half-Heusler TiNiGe in F-43m, +0.8% uniaxial strain along [111] by hybrid DFT (HSE06) -> theoretical band gap 0.83 eV